Simulation summary

DFT-LDA run on Mn₂BaSb₂O [P4/mmm] finished: magnetic moment = 0.00 μB/atom
r2SCAN meta-GGA run on AgCoP [P4/nmm] finished: magnetic moment = 0.21 μB/atom